First-principles data

Within r2SCAN meta-GGA, zinc-blende Si0.5Ge0.5 (biaxially strained by +2.4% in the (110) plane) is found to have a lowest zone-centre optic mode frequency (negative when imaginary) of 391.7 1/cm, a lattice thermal conductivity at 300 K, averaged over x, y and z of 106.9 W m⁻¹ K⁻¹ and a directionally averaged lattice thermal conductivity at 300 K without isotope scattering of 160.9 W m⁻¹ K⁻¹. Zr4In2BN [P-3m1] was studied in MACE-MPA-0 (machine-learned potential), where its lowest zone-centre optic mode frequency (negative when imaginary) equals 55.15 1/cm. Within r2SCAN meta-GGA, Zn3Se2Te [P3m1] is found to have a lowest zone-centre optic mode frequency (negative when imaginary) of 29.42 1/cm. Be2Zn2STe3 [P-4m2] was studied in MACE-MPA-0 (machine-learned potential), where its lowest zone-centre optic mode frequency (negative when imaginary) equals 38.63 1/cm. Within r²SCAN+D4, RbAcTe2 (rubidium actinium telluride) [P63/mmc] is found to have a lowest zone-centre optic mode frequency (negative when imaginary) of 23.46 1/cm, an average high-frequency dielectric constant of 5.067, a directionally averaged long-wavelength refractive index of 2.251 and an optical birefringence (extraordinary minus ordinary) of -0.243. In3GaAs2Sb2 [Pmm2] was studied in r2SCAN meta-GGA, where its lowest zone-centre optic mode frequency (negative when imaginary) equals 43.83 1/cm, its lattice thermal conductivity at 300 K, averaged over x, y and z equals 11.26 W m⁻¹ K⁻¹ and its directionally averaged lattice thermal conductivity at 300 K without isotope scattering equals 11.31 W m⁻¹ K⁻¹. CrB-type TaB was studied in CHGNet 0.3.0 (machine-learned potential), where its lowest zone-centre optic mode frequency (negative when imaginary) equals -223.0 1/cm. HfFeNiSi2 [I-4m2] (-2.4% uniaxial strain along [001], other dimensions held) was studied in PET-OMat-S (machine-learned potential), where its lowest zone-centre optic mode frequency (negative when imaginary) equals 137.9 1/cm. CaHOBr [P63mc] was studied in SevenNet-l3i5 (machine-learned potential), where its lowest zone-centre optic mode frequency (negative when imaginary) equals 46.16 1/cm. zinc-blende BP (uniaxial ε_[001] = -2.4%, ε_⊥ = 0) was studied in optB88-vdW, where its lowest zone-centre optic mode frequency (negative when imaginary) equals 823.9 1/cm. Within rVV10, TiSnPtSe6 (titanium tin platinum selenide) [Cm] is found to have a lowest zone-centre optic mode frequency (negative when imaginary) of 33.05 1/cm. LaYFe2Ge2Si4 [Amm2] was studied in DFT (PBEsol), where its lowest zone-centre optic mode frequency (negative when imaginary) equals 96.82 1/cm. InAl2N3 (indium aluminum nitride) [P-3m1] was studied in DFT (PBEsol), where its lowest zone-centre optic mode frequency (negative when imaginary) equals 154.8 1/cm, its lattice thermal conductivity at 300 K, averaged over x, y and z equals 14.89 W m⁻¹ K⁻¹, its phonon thermal conductivity perpendicular to the c-axis at 300 K equals 16.07 W m⁻¹ K⁻¹, its lattice thermal conductivity in the c direction at 300 K equals 12.55 W m⁻¹ K⁻¹ and its directionally averaged lattice thermal conductivity at 300 K without isotope scattering equals 14.91 W m⁻¹ K⁻¹. VCrNi8 [P4/m] (-1.2% biaxial strain in the (001) plane) was studied in r2SCAN meta-GGA, where its lowest zone-centre optic mode frequency (negative when imaginary) equals 168.9 1/cm. Within DFT (PBEsol), gamma-Ni2SiO4 (biaxially strained by -0.8% in the (110) plane) is found to have a lowest zone-centre optic mode frequency (negative when imaginary) of 161.4 1/cm. ordered Hf0.5Zr1.5Zn [P4mm] was studied in r2SCAN meta-GGA, where its lowest zone-centre optic mode frequency (negative when imaginary) equals 78.11 1/cm. CaB2TiO6 [R-3c] was studied in HISS+SOC, where its lowest zone-centre optic mode frequency (negative when imaginary) equals 72.04 1/cm. Within r2SCAN meta-GGA, Ga3Al2PAs4 [R3m] is found to have a lowest zone-centre optic mode frequency (negative when imaginary) of 49.14 1/cm. intermetallic TaPt [P4/nmm] (+3% biaxial (100) strain at constant perpendicular cell length) was studied in r2SCAN meta-GGA, where its lowest zone-centre optic mode frequency (negative when imaginary) equals 95.08 1/cm. IrSnSe4 (iridium tin selenide) [C2/m] (biaxially strained by +1.6% in the (100) plane) was studied in rVV10, where its lowest zone-centre optic mode frequency (negative when imaginary) equals 58.57 1/cm. Within HSE06 hybrid DFT, ZrVAl2 [I4/mmm] (on the lattice of TiVAl2) is found to have a lowest zone-centre optic mode frequency (negative when imaginary) of 48.73 1/cm. intermetallic CaNi3ZnAl [P2/m] (uniaxial strain ∥ [100]: -0.5%) was studied in r2SCAN meta-GGA, where its lowest zone-centre optic mode frequency (negative when imaginary) equals 123.9 1/cm. Ti3VGa2N2 [P3m1] was studied in r2SCAN meta-GGA, where its lowest zone-centre optic mode frequency (negative when imaginary) equals 96.28 1/cm. Within AM05, RbF2 (rubidium fluoride) [I4/mmm] (uniaxial strain ∥ [100]: +3%) is found to have a lowest zone-centre optic mode frequency (negative when imaginary) of 67.72 1/cm.